Simulation summary

With r2SCAN meta-GGA, we obtain for CsPbO6I (space group P312) (remark: without LO-TO splitting) a highest Γ-point phonon frequency of 670 cm^-1.
With r2SCAN meta-GGA, we obtain for MgPtSn (space group F-43m) a frequency of the lowest Γ-point optical mode (negative values denote imaginary frequencies) of 144.0 cm^-1.
With TM, we obtain for NPdZr2 (space group R-3m) (fixed Ti2PdN cell) an electronic DOS in a window of about ±0.2 eV centered on the Fermi energy of 0.524 states/eV per atom and an average band velocity magnitude at EF of 4.054 10⁵ m/s.
Calculations on Li3O4U (space group I4/mmm) (+3% uniaxial deformation along [100]) with HISS yield a max. atomic spin moment ms of 0.805 Bohr magnetons, a strain energy Es of 5.469 meV/atom and a σ_uniaxial (tensile > 0) of 5.400 GPa.
Calculations on cubic BaO3Os (at 16 GPa) with BEEF-vdW yield an electronic DOS in a window of about ±0.2 eV centered on the Fermi energy of 0.813 states/eV per atom.
Calculations on BNiRh2Y (space group P4/mmm) (-1% uniaxial deformation along [100]) with HSE06 hybrid DFT yield an electronic DOS in a window of about ±0.2 eV centered on the Fermi energy of 0.053 states/eV per atom, a strain energy Es of 1.238 meV/atom and a σ_uniaxial (tensile > 0) of -2.956 GPa.
Calculations on Ag4Cd2SSe7Si2 (space group Pm) with r2SCAN meta-GGA yield an atomic volume of 25.2 Å^3/atom.
With HSE06 hybrid DFT, we obtain for B4Ga3P7 (space group I-4m2) (at 3 GPa) a length of lattice vector a of 3.410 Å, a unit-cell edge length c of 35.30 Å, a mass per unit volume of 3.796 g/cc, a nearest-neighbor distance averaged over all atoms of 2.071 Å, a minimum first-shell distance around P of 2.014 Å and a distance from phosphorus to the furthest atom in its first coordination sphere of 2.275 Å.
With HISS, we obtain for As4Ca2SiSn (space group I-4) a theoretical Eg (direct) of 2.216 eV and a hole effective mass (harmonic mean over directions) of 0.349 m₀.
With HSE06 hybrid DFT, we obtain for Al2Mg2O5 (space group Ima2) (remark: doubtful: it includes the strain energy of another functional's geometry) a ΔEf of -2.89 eV per atom.
Calculations on Ag2Sc3Zn (space group P4/mmm) (fixed Sc3Ni2Zn cell) with DFT (PBEsol) yield an electronic DOS in a window of about ±0.2 eV centered on the Fermi energy of 0.822 states/eV per atom.
With BEEF-vdW, we obtain for C3Ti4 (space group R3m) (remark: doubtful: it includes the strain energy of another functional's geometry) a ΔEf of -0.76 eV per atom.
With optB88-vdW, we obtain for SrPt3Si2 (space group P6/mmm) an atomic volume of 18.2 Å^3/atom.
Calculations on hexagonal β-CCuNS with r2SCAN meta-GGA yield a ⟨ε∞⟩ of 4.587, a static refractive index n(0) averaged over directions of 2.142 and a birefringence Δn (ne − no) of 0.562.
With DFT (PBEsol), we obtain for AlMg6Zn (space group Amm2) an electronic DOS in a window of about ±0.2 eV centered on the Fermi energy of 0.371 states/eV per atom.
Calculations on B2C8HgN8 (space group P-3m1) (+1.5% (0001) biaxial strain) with rVV10 yield a strain energy Es of 0.925 meV/atom and an average in-plane stress (σxx + σyy)/2 (tensile > 0) of 0.594 GPa.